DFT results

Compound, Case, Theory, Remark, Intensity-weighted mean harmonic frequency [cm^-1]
Q³ α-cristobalite SiO2(101) surface (4.9 SiOH nm⁻²), "band of the Si-O stretch of OH bonded to Si (mixed with the bend of OH bonded to Si; motion of the slab's own bonds; 4 modes per cell) at the reacting site before the step O-H* + Hf(NEtMe)4 → O-Hf(NEtMe)3* + HNEtMe, simulation cell of 1.6 nm²", DFT (PBEsol), such values missed their lab check in r2SCAN+rVV10, 905
otherwise H-covered Si(001)-2×1, "band of the antisymmetric Si-H stretch of SiH3 bonded to Ge (2 modes per cell) at the reacting site after the step SiH4(g) → SiH3* + H* (at the two atoms of one dimer (bare Ge and bare Ge)), 2.4 nm² cell", DFT (PBEsol), the product may have lower forms, 2152